Computed values

crystal  symmetry  method  bulk modulus [GPa]
rhombohedral In2PbFeCl6  R-3, #148  MACE-MPA-0 (machine-learned potential)  26